DFT results

We ran DFT (r2SCAN) on orthorhombic Fe₃Rh₄Zn (Pmmm, #47) and found that its total magnetic moment per atom is 1.71 μB per atom.
We ran DFT (r2SCAN) on TaNi8Rh6 (P-1) and found that its volume is 12.4 Å3/atom.